DFT results

According to DFT-r2SCAN, the (100) surface of tetragonal zirconium nickel copper silicide (ZrNiCuSi$_2$) (space group I$\bar{4}$m2, #119) (7.4 Å thick film) has an average nearest-neighbor distance of 2.355 Å, a distance between the top and bottom atomic planes of the slab of 6.021 Å and a shortest interatomic contact of 2.215 Å. According to DFT-r2SCAN, the (11-20) surface of HfTi3Bi2P2 (space group P3m1) (9.2 Å film) has an average nearest-neighbor distance of 2.507 Å, a distance between the top and bottom atomic planes of the slab of 8.249 Å and a shortest interatomic contact of 2.342 Å. According to DFT-r2SCAN, the (001) surface of orthorhombic ZrPtGa$_2$ intermetallic (space group Pnma, #62) (4.9 Å thick film) has an average nearest-neighbor distance of 2.577 Å, a distance between the top and bottom atomic planes of the slab of 3.499 Å and a shortest interatomic contact of 2.520 Å. According to DFT-r2SCAN, the (100) surface of WZnAl2 (space group I-4m2) (7.4 Å film) has an average nearest-neighbor distance of 2.585 Å, a distance between the top and bottom atomic planes of the slab of 5.706 Å and a shortest interatomic contact of 2.556 Å. According to DFT-r2SCAN, the (010) surface of orthorhombic scandium hafnium nitride (Sc$_4$HfN$_5$) (space group Immm, #71) (4.5 Å thick film) has an average nearest-neighbor distance of 2.133 Å, a distance between the top and bottom atomic planes of the slab of 2.249 Å and a shortest interatomic contact of 2.038 Å. At the DFT-r2SCAN level, the (100) surface of monoclinic Tl$_3$SeF (space group P2$_1$/m, #11) (15.2 Å thick film) shows an average nearest-neighbor distance of 2.680 Å, a distance between the top and bottom atomic planes of the slab of 14.15 Å and a shortest interatomic contact of 2.424 Å. According to DFT-r2SCAN, the (101) surface of tetragonal MoIr$_5$Al$_4$ intermetallic (space group P4/mmm, #123) (11.4 Å thick film) has an average nearest-neighbor distance of 2.523 Å, a distance between the top and bottom atomic planes of the slab of 11.07 Å and a shortest interatomic contact of 2.443 Å. According to DFT-r2SCAN, the (001) surface of tetragonal Ti$_5$CN$_4$ (space group I4/mmm, #139) (10.6 Å thick film) has an average nearest-neighbor distance of 2.066 Å, a distance between the top and bottom atomic planes of the slab of 8.589 Å and a shortest interatomic contact of 1.989 Å. At the DFT-r2SCAN level, the (110) surface of MgNbCo2 (space group Fm-3m) (6.3 Å film) shows an average nearest-neighbor distance of 2.538 Å, a distance between the top and bottom atomic planes of the slab of 4.785 Å and a shortest interatomic contact of 2.492 Å. According to DFT-PBEsol, the (001) surface of monoclinic ordered CoSn$_{0.5}$Ge$_{0.5}$ (space group P2$_1$/c, #14) (13.4 Å thick film) has an average nearest-neighbor distance of 2.369 Å, a distance between the top and bottom atomic planes of the slab of 13.25 Å and a shortest interatomic contact of 2.290 Å. At the DFT-HSE06 level, the (001) surface of monoclinic scandium gallium aluminum oxide (ScGa$_2$AlO$_6$) (space group C2/c, #15) (7.7 Å thick film) shows an average nearest-neighbor distance of 1.818 Å, a distance between the top and bottom atomic planes of the slab of 6.818 Å and a shortest interatomic contact of 1.744 Å. At the DFT-r2SCAN level, the (10$\bar{1}$0) surface of rhombohedral MgHfSn$_2$ intermetallic (space group R$\bar{3}$m, #166) (4.8 Å thick film) shows an average nearest-neighbor distance of 2.972 Å, a distance between the top and bottom atomic planes of the slab of 4.766 Å and a shortest interatomic contact of 2.822 Å. At the DFT-r2SCAN level, the (010) surface of orthorhombic titanium zinc germanide (Ti$_2$ZnGe$_3$) (space group Amm2, #38) (7.3 Å thick film) shows an average nearest-neighbor distance of 2.589 Å, a distance between the top and bottom atomic planes of the slab of 5.826 Å and a shortest interatomic contact of 2.517 Å. At the DFT-HSE06 level, the (010) surface of CdZnO2 (space group Cmc21) (19.0 Å film) shows an average nearest-neighbor distance of 2.015 Å, a distance between the top and bottom atomic planes of the slab of 17.55 Å and a shortest interatomic contact of 1.930 Å. According to DFT-HSE06, the (10$\bar{1}$0) surface of alpha-uranyl oxide (space group P$\bar{3}$m1, #164) (16.3 Å thick film) has an average nearest-neighbor distance of 2.107 Å, a distance between the top and bottom atomic planes of the slab of 15.14 Å and a shortest interatomic contact of 2.018 Å. At the DFT-r2SCAN level, the (110) surface of monoclinic hafnium selenide (Hf$_2$Se$_3$) (space group P2$_1$/m, #11) (12.7 Å thick film) shows an average nearest-neighbor distance of 2.575 Å, a distance between the top and bottom atomic planes of the slab of 11.74 Å and a shortest interatomic contact of 2.436 Å.